Computed values

When PdMgSrSi2 (I-4m2, No. 119) is calculated with SevenNet-0 (machine-learned potential), the average volume per atom is 20 A^3/atom.
When Sb_Se in a sheet of bismuth selenide bromide (BiSeBr) (1 in 12) is calculated with r2SCAN+D3(BJ)-ATM (remark: doubtful), the WF is 6.0 eV.
We ran r2SCAN on a (0001)-oriented NiPd3Sb8 surface (R-3, No. 148) (7.4 Å film) and found that its surface energy per unit area is 0.9 J m-2.
When a (110) slab of PdRhScMg (about 11 Å thick, with Li for the outermost Mg) is calculated with r2SCAN, the calculated energy band gap is 0.0 eV.
When a neutral Pt vacancy (5-fold site) in Sr3Pt4Ga7 (P-1) (28-atom cell) is calculated with r2SCAN, the average outward relaxation of the first-neighbor shell around the defect is 0.138 Å and the displacement d_max of the most displaced host atom is 0.562 Å.
When MoTa5C5 (P1, No. 1) is calculated with SOGGA (remark: doubtful: it includes the strain energy of another functional's geometry), the mixing energy relative to Mo6C5 and Ta6C5 in the C2/m structure is -6.839 meV/atom.
When a neutral Bi-on-Ga antisite in In6GaBi (P4/mmm) (32-atom cell) is calculated with LDA, the density of states within about 0.4 eV of the Fermi energy is 0.488 states/eV per atom.
We ran HSE06 on neutral Va_In (site 2 of 2) in GaIn2ScO6 (Cm, No. 8) (30-atom cell, from the pure elements) (remark: doubtful: it includes the strain energy of another functional's geometry) and found that its formation energy E_f is 8.6 eV.
We ran r2SCAN on a (11-20)-oriented NiCo2VSi5 surface (P3m1, No. 156) (5.6 Å film) (remark: doubtful: the cells may differ in a second way, such as a distortion that only some of them made, so their differences needn't come from the stated change) and found that its density of states within about 0.2 eV of the Fermi energy is 0.587 states/eV per atom.
When Nb_V (site 3 of 3) in V3Ba2O9 (P2_1, No. 4) (1 in 6) is calculated with PBEsol (remark: doubtful), the calculated largest energy gap near the Fermi level is 2.257 eV.
We ran HSE06 on PbCd5Se6 (R3) and found that its calculated largest energy gap near the Fermi level is 1.315 eV and its calculated energy gap between occupied and unoccupied states is 1.315 eV.
When the (010) surface of TiTaMo4 (Cmmm) (9.5 Å film) is calculated with PET-OMat-S (machine-learned potential), the surface energy per unit area is 3.6 J m-2.
When Sb_Si in GaLiSi2O6 clinopyroxene (C2/c, No. 15) (1 in 8) is calculated with HSE06, the energy of substitution is 7.1 eV.
When a (11-20)-oriented NaF3 surface (R-3m, No. 166) (5.6 Å film) is calculated with vdW-DF2, the calculated Eg (direct) is 1.456 eV.
We ran LDA on Sn_P (next to 4 Al) in Al5GaN3P3 (P3m1, No. 156) (1 in 12) (remark: doubtful: it includes the strain energy of another functional's geometry) and found that its energy of substitution is 2.9 eV.
We ran optPBE-vdW on Ti4Co3Pt (C2/m) and found that its density of states within about 0.4 eV of the Fermi energy is 1.193 states/eV per atom, its spin polarization near EF is 1.24 % and its maximum spin magnetic moment on a single atom is 0.428 Bohr magnetons.
When a (110)-oriented CoRh8 surface (I4/mmm, No. 139) (11.3 Å film) is calculated with HSE06 (remark: not the ground state; doubtful: it includes the strain energy of another functional's geometry), the surface energy per unit area is 2.2 J m-2.
We ran optB88-vdW on Pt2ZnSi2 (C2/m) and found that its calculated energy band gap is 0.0 eV.
When the (11-20) surface of IrCo (P-6m2) (4.0 Å film) is calculated with r2SCAN, the surface energy per unit area is 2.8 J m-2.
We ran LDA on neutral Ti_Te in a sheet of TiZrSe2Te2 (36-atom cell) and found that its calculated energy gap between occupied and unoccupied states is 0.060 eV.
When W_Mo in Sn2ReMoS8 (P-6m2, No. 187) (1 in 4) is calculated with r2SCAN+D3(BJ) (remark: doubtful: the cells may differ in a second way, such as a distortion that only some of them made, so their differences needn't come from the stated change), the cell parameter a is 3.389 Å and the unit-cell edge length c is 24.29 Å.
We ran HSE06 on Rb_Ba in NiBa2SbO6 (I4/mmm, No. 139) (1 in 6) and found that its density of states within about 0.4 eV of the Fermi energy is 0.121 states/eV per atom.
We ran SevenNet-l3i5+D3(BJ) (machine-learned potential) on SiGe3O8 (Cc, No. 9) and found that its mixing energy relative to SiO2 and GeO2 in the C2/c structure is 8.578 meV/atom.
When a (001)-oriented RbSb2Se4 surface (P-1, No. 2) (9.3 Å film) is calculated with optPBE-vdW, the E_vac − E_VBM is 5.2 eV.